We ran HSE06 hybrid DFT on Ba2ScO3F (P4/nmm) (-2.4% uniaxial strain along [001]) and found that its calculated minimum direct energy gap is 5.346 eV, its strain energy Es is 3.151 meV/atom and its uniaxial stress (tension positive) is -2.585 GPa.